First-principles data

[a constant relaxation time in r2SCAN with spin-orbit coupling] chalcopyrite silver gallium ditelluride, temperature: 300, doping: 20: thermopower at room temperature for hole doping of 10²⁰ cm⁻³ within the constant scattering time approximation = 96 μV/K